Computed values

compound	symmetry	system	method	work function [eV]
CSnTeZn	R3m, #160	(112̄0) facet, 5.6 Å slab	GGA-PBEsol	4.07